DFT results

With DFT (LDA), we obtain for Al4Ni2CoW (P4/mmm) a N(E) within ~0.2 eV of EF of 0.650 states/eV per atom, a spin polarization near EF of -19.99 % and a maximum site-projected spin moment of 0.558 Bohr magnetons.
With DFT-PBEsol, we obtain for Zr2TaC2 (P6_3/mmc) a N(E) within ~0.2 eV of EF of 0.431 states/eV per atom.
With DFT-r2SCAN, we obtain for Y4SiGeS2 (Cmmm) a N(E) within ~0.2 eV of EF of 0.165 states/eV per atom.
Calculations on Pt2HfSe3Te3 (Cm) (cell parameters taken from VPt2Se3Te3) with rev-vdW-DF2 yield a N(E) within ~0.2 eV of EF of 0.285 states/eV per atom.